Calculations on gaseous BF2Cl (name: chlorodifluoroborane) with B2GP-PLYP-D3(BJ)//ωB97X-D3(BJ) yield a vertical IP of 12.87 eV and a first adiabatic ionization energy of 12.43 eV.
With r²SCAN+rVV10, we obtain for the reaction B-O + H2O → B-OH + H-O of one molecule with one B-O bond in Si30B8O72 model of borosilicate glass with four B for every 15 Si (at one 1.37 Å bond picked for a low transition state, with the attacked B bonded to 3 O, and the leaving O to 1 B and 1 Si at an angle of 124° to the bond, in the product) (remark: the glass is a bond-switching model) an atoms-in-molecules (AIM) charge on the B undergoing attack of 2.42 e, a q_Bader(leaving O) of -1.50 e, a partial charge (Bader) on the molecule's O of -1.42 e and a q_Bader(transferred H) of 0.69 e.
With CCSD(T)//ωB97X-D3(BJ), we obtain for the reaction Se(CF3)(g) + e⁻ → Se⁺(g) + CF3(g) + 2e⁻ (remark: not checked against measurements) a thermochemical threshold at 0 K of 12.17 eV.
Calculations on a Ga atom (bonded to 5 O at 1.86 to 2.14 Å) in amorphous In-Ga-Zn oxide (In:Ga:Zn = 4:2:3) (defect-free, quenched sample 3) with r²SCAN with semicore states (remark: such values missed their lab check; a learned potential made the glass) yield a ⁷¹Ga quadrupole coupling constant (C_Q) of -20.0 MHz.
Calculations on a germanium atom occupying a gallium lattice site (Ge_Ga) in wurtzite GaN (charge +1, atom: Ga with 4 N at 1.93 to 1.99 Å, 3.2 Å from the defect) with r²SCAN yield a ground-state q_Bader(Ga) of 1.62 e and a Ga Bader charge variation ΔQ with respect to the perfect lattice of 0.01 e.
Calculations on the RhF4⁺ + F + 2e⁻ channel in electron ionization of gaseous RhF5 with PBE0-D3(BJ)//ωB97X-D3(BJ) (remark: not checked against measurements; a ground state's spin is unsure) yield a thermochemical threshold at 0 K of 13.86 eV.
Calculations on the band of the bend of NH bonded to three Al (the 2nd highest in wavenumber of 3 such; one mode per cell) at the reacting site after the step N-H* + HfCl4 → N-HfCl3* + HCl on AlN(10-10) with 1 ML NH2 atop surface Al and 1 ML H atop surface N (one per site) (cell area 0.9 nm²) with r²SCAN+rVV10 (remark: noisy force constants; the product may have lower forms) yield a harmonic frequency of 1033 1/cm and a harmonic wavenumber after deuteration (H → D) of 797 1/cm.
With r²SCAN on HSE06 geometries, we obtain for the aluminum–carbon complex (Al_Si–C_Si) in quartz (SiO2) (P3221) (charge +1, spin 1, about C1 symmetry, nucleus: O with 1 Si at 1.66 Å, with the most spin) an electric quadrupole interaction constant eQV_zz/h of O-17 of -15.3 MHz and a Voronoi spin population of the atom of 0.902 electrons.